First-principles data

At the r2SCAN+rVV10 level, MoO2Cl2 adsorbed on a full inhibitor layer of phenylphosphonic acid (bound by PhPO3H2 → PC6H6O3* + ½ H2; 2.0 per nm²) on bare (110) face of molybdenum (surface cell area 1.54 nm²) shows a minimum Mo(molecule)–O(inhibitor) distance of 2.17 Å, a nearest-neighbor distance from the molecule's O to surface Mo of 2.04 Å, a z(Mo, precursor) − z(top heavy atom, undisturbed layer) of -0.8 Å and a net Bader charge of the adsorbed molecule of -0.84 e.